First-principles data

Ca4Ag3Ge (space group R-3m), at 1.5 GPa by DFT-PBEsol => cell volume per atom 23 Å³ per atom
CsTaCl3 (space group P63/mmc) by DFT-r2SCAN => formation energy -1.4 eV per atom
BaSr2CaTe4 (space group P2/m) by MS-PBEl => cell volume per atom 39 Å³ per atom
In6AlSb7 (space group R3m), +0.75% uniaxial strain along [1-100] by DFT-r2SCAN => strain energy E_s 0.377 meV atom⁻¹, uniaxial stress (tension positive) 0.476 GPa
Fe3Co2 (space group P-3m1), -4.5% biaxial strain in the (0001) plane by DFT-r2SCAN => density of electronic states g(E) within roughly 0.2 eV on either side of the Fermi level 0.305 states/eV per atom, spin polarization ratio near the Fermi energy -47.15 %, max. atomic spin moment m_s 2.966 μ_B
AlNiO3 (space group R3c) by DFT-PBEsol => lowest ω_opt(Γ) (< 0 if imaginary) 106.7 1/cm
HfTa2C (space group Cmcm) by BEEF-vdW (remark: doubtful: it includes the strain energy of another functional's geometry) => formation energy -0.3 eV per atom
KNaPH (space group P3m1) by DFT-PBEsol => hole effective mass (harmonic mean over directions) 1.021 m_e, polycrystalline shear modulus in the Voigt-Reuss-Hill approximation 9.76 GPa, Hill Young's modulus E_H 25.02 GPa, elastic stiffness coefficient c11 47.72 GPa, elastic stiffness coefficient c12 19.53 GPa
KAgC2N2 (space group R-3m), -3% uniaxial strain along [1-100], other dimensions held by AM05 (remark: doubtful) => hole effective mass (harmonic mean over directions) 2.683 m_e
hcp Pt (space group P63/mmc) by r2SCAN+rVV10 => density of electronic states g(E) within roughly 0.2 eV on either side of the Fermi level 1.597 states/eV per atom
TiV5C4 (space group P4/m) by DFT-HSE06 => formation energy -0.5 eV per atom
Co4CuAl5 (space group P4/mmm) by DFT-HSE06 (remark: doubtful: it includes the strain energy of another functional's geometry) => formation energy -0.4 eV per atom